DFT results

| Formula | Case | Method | Remark | Result |
|---|---|---|---|---|
| amorphous Si3N4 with 4.3 NH2 and 4.3 NH per nm² | reaction Ru(chd)(CO)3 → RuC9H8O3(NH2)* (in which the surface's Si-N bond parts, with what it took from the surface in brackets; Ru(chd)(CO)3 = tricarbonyl(1,3-cyclohexadiene)ruthenium) at a full inhibitor layer of acetylacetone (enol) (bound by Hacac + NH2* → C5H7O2* + NH3; 3.4 per nm²), 1.16 nm² cell, gas at 10 Pa | transition-state theory on rev-vdW-DF2//r2SCAN+rVV10 | not checked against measurements; from a constrained structure, not a true saddle; its edge-sharing tetrahedra may be unusually reactive; one patch of a glass that a learned potential made; the slab has a lower form; with estimated vibrations | log10 of the first-order rate constant for reaction of the adsorbed species, in s⁻¹, at 250 °C -32.1 |
| amorphous Ta2O5 with 4.7 OH per nm² | reaction BuPO3H2 → O2P(OH)Bu* + H* (by O-H scission; BuPO3H2 = butylphosphonic acid), 1.27 nm² cell, gas at 10 Pa | transition-state theory on optB88-vdW//r2SCAN+rVV10 | r2SCAN+rVV10 missed its lab check on sticking probabilities; one patch of a glass that a learned potential made; the slab has a lower form; with estimated vibrations | log10 of the first-order rate constant for reaction of the adsorbed species, in s⁻¹, at 250 °C 11.0 |
| clean Ru(0001) | reaction HfCpCl3 → C5H4Cl3Hf* + H* (by C-H scission; HfCpCl3 = trichloro(cyclopentadienyl)hafnium) at a full inhibitor layer of (dimethylamino)trimethylsilane (bound by SiMe3(NMe2) → SiC5H14N* + ½ H2; 1.9 per nm²), surface cell area 1.57 nm², p = 10 Pa | transition-state theory on optB88-vdW//r2SCAN+rVV10 | not checked against measurements; from a constrained structure, not a true saddle; the inhibitors move aside, over an unknown barrier; the top may be a constrained point on the way into the layer; with estimated vibrations | log10 of the first-order rate constant for reaction of the adsorbed species, in s⁻¹, at 250 °C 6.2 |
| Si(100) (2×1) reconstructed surface with every dimer atom capped by one Cl | reaction PH2(tBu) → PH(tBu)* + H* (opening one of the surface's Si-Si bonds; PH2(tBu) = (tert-butyl)phosphine), surface cell area 1.18 nm², p = 10 Pa | transition-state theory on ωB97M-V//r2SCAN+rVV10 | r2SCAN+rVV10 missed its lab check on sticking probabilities; with estimated vibrations | log10 of the first-order rate constant for reaction of the adsorbed species, in s⁻¹, at 250 °C -5.4 |
| clean (001) surface of C54-TiSi<sub>2</sub> | reaction Ru(tmm)(CO)3 → Ru(tmm)(CO)2* + CO* (Ru(tmm)(CO)3 = tricarbonyl(trimethylenemethane)ruthenium) at a full inhibitor layer of aniline (bound by aniline → C6H6N* + H*; 4.5 per nm²), surface cell area 1.57 nm², p = 10 Pa | transition-state theory on rev-vdW-DF2//r2SCAN+rVV10 | not checked against measurements; from a constrained structure, not a true saddle; the inhibitors move aside, over an unknown barrier; the slab has a lower form; with estimated vibrations | log10 of the first-order rate constant for reaction of the adsorbed species, in s⁻¹, at 250 °C -32.5 |
| dried amorphous SiO2, with strained, exposed Si and 1.4 free OH per nm² | reaction [C6H5N]H* + HfCl4 → [C6H5N]HfCl3* + HCl at a full inhibitor layer of aniline (bound by aniline → C6H6N* + H*; 1.4 per nm²), less one molecule per cell,, 1.45 nm² cell, gas at 10 Pa | transition-state theory on rev-vdW-DF2//r2SCAN+rVV10 | not checked against measurements; an unconfirmed saddle; one patch of a glass that a learned potential made; the slab has a lower form; with estimated vibrations | log10 of the first-order rate constant for reaction of the adsorbed species, in s⁻¹, at 250 °C -3.9 |
| clean Cu(111) | reaction SiMe3(NHSiMe3) → SiMe3* + NHSiMe3* (SiMe3(NHSiMe3) = hexamethyldisilazane), surface cell area 0.88 nm², p = 10 Pa | transition-state theory on rev-vdW-DF2//r2SCAN+rVV10 | this method missed its lab check on sticking probabilities; crowded by its periodic images; with estimated vibrations | log10 of the first-order rate constant for reaction of the adsorbed species, in s⁻¹, at 250 °C -6.1 |
| bare TiN(100) | reaction PhSH → SPh* + H* (by S-H scission, with the H going to the surface's N; PhSH = benzenethiol), 1.16 nm² cell, gas at 10 Pa | transition-state theory on rev-vdW-DF2//r2SCAN+rVV10 | this method missed its lab check on sticking probabilities | log10 of the first-order rate constant for reaction of the adsorbed species, in s⁻¹, at 250 °C 11.4 |
| clean Mo(110) | reaction AlEt3 → AlEt2* + Et* (AlEt3 = triethylaluminium) at a full inhibitor layer of (dimethylamino)trimethylsilane (bound by SiMe3(NMe2) → SiC5H14N* + ½ H2; 2.0 per nm²), less one molecule per cell,, surface cell area 1.54 nm², p = 10 Pa | transition-state theory on rev-vdW-DF2//r2SCAN+rVV10 | not checked against measurements; with estimated vibrations | log10 of the first-order rate constant for reaction of the adsorbed species, in s⁻¹, at 250 °C 10.0 |
| amorphous Al2O3 with 7.2 OH per nm² | reaction MoCl5 → MoCl4* + Cl* at a full inhibitor layer of butyl(dimethylamino)dimethylsilane (bound by SiMe2(nBu)(NMe2) + H* → SiC6H15* + C2H7N; 2.7 per nm²), less one molecule per cell,, 1.11 nm² cell, gas at 10 Pa | transition-state theory on optB88-vdW//r2SCAN+rVV10 | not checked against measurements; an unconfirmed saddle; one patch of a glass that a learned potential made; the reference layer relaxed to a lower form; the slab has a lower form; with estimated vibrations | log10 of the first-order rate constant for reaction of the adsorbed species, in s⁻¹, at 400 °C 3.1 |
| Cu2O(100) with 5.6 bridging OH per nm² (a model of copper's native oxide) | reaction AlMe2(OiPr) → AlMe(OiPr)* + Me* (AlMe2(OiPr) = isopropoxodimethylaluminium), 1.43 nm² cell, gas at 10 Pa | transition-state theory on HSE06-D3(BJ)//r2SCAN+rVV10 | r2SCAN+rVV10 missed its lab check on sticking probabilities; includes a rearrangement of the surface; with estimated vibrations | log10 of the first-order rate constant for reaction of the adsorbed species, in s⁻¹, at 250 °C 1.4 |
| amorphous HfO2 with 6.7 OH per nm² | reaction GaMe3 → GaMe2* + Me* (GaMe3 = trimethylgallium), 1.19 nm² cell, gas at 10 Pa | transition-state theory on rev-vdW-DF2//r2SCAN+rVV10 | this method missed its lab check on sticking probabilities; one patch of a glass that a learned potential made; with estimated vibrations | log10 of the first-order rate constant for reaction of the adsorbed species, in s⁻¹, at 250 °C 5.2 |